First-principles data

compound & system & functional & remark & ⁷¹Ga QCC (C_Q) [MHz] \\
\hline
a-InGaZnO4 obtained at a quenching rate of 270 K ps⁻¹ & Ga atom (bonded to 4 O at 1.84 to 1.87 Å), quenched sample no. 7, free of defects & HSE06 on r2SCAN geometries & such values missed their lab check; a learned potential made the glass & 20.7 \\